Computed values

At the r2SCAN meta-GGA level, W Σ5 (001) twist GB (bcc) with Si (areal solute density 1/1.00 nm⁻²) (remark: not checked against measurements) shows a surface binding energy of the solute relative to a substitutional site in bulk W, negative for binding, at the most stable site on either fracture surface of -2.98 eV.